Task: estimate the r²SCAN on HSE06 geometries result for a silicon-on-nitrogen antisite defect (Si_N) in beta-trisilicon tetranitride [P63/m, #176] (charge +2, spin 1/2, on the N site with 3 Si at a mean 1.73 Å, about C1 symmetry, nucleus: N with 3 Si at 1.68 to 1.75 Å, 3.03 Å from the atom with the most spin).
Answer: quadrupole coupling eQVzz/h of ¹⁴N -1.61 MHz and net spin on the atom (in its Voronoi cell) 0.095 electrons

Task: estimate the r²SCAN on HSE06 geometries result for a gallium-on-nitrogen antisite defect (Ga_N) in wurtzite gallium mononitride [P63mc, #186] (charge +3, spin 1/2, about Cs symmetry, nucleus: N with 4 Ga at 1.89 to 1.97 Å, 4.21 Å from the atom with the most spin) (remark: this charge is never the stable one).
Answer: quadrupole coupling eQVzz/h of ¹⁴N 0.56 MHz and net spin on the atom (in its Voronoi cell) 0.015 electrons

Task: estimate the r²SCAN on HSE06 geometries result for interstitial H next to interstitial H in Si2N2O [Cmc21] (charge +1, spin 1/2, about C1 symmetry, nucleus: N with 3 Si at 1.72 to 1.73 Å, 2.46 Å from the atom with the most spin) (remark: this charge is never the stable one).
Answer: quadrupole coupling eQVzz/h of ¹⁴N -1.90 MHz and net spin on the atom (in its Voronoi cell) 0.054 electrons

Task: estimate the r²SCAN on HSE06 geometries result for a silicon atom occupying a nitrogen lattice site (Si_N) in wurtzite aluminium nitride [P63mc, #186] (charge +1, spin 1, about Cs symmetry, nucleus: N with 4 Al at 1.88 to 1.91 Å, 3.25 Å from the atom with the most spin).
Answer: quadrupole coupling eQVzz/h of ¹⁴N 0.34 MHz and net spin on the atom (in its Voronoi cell) 0.045 electrons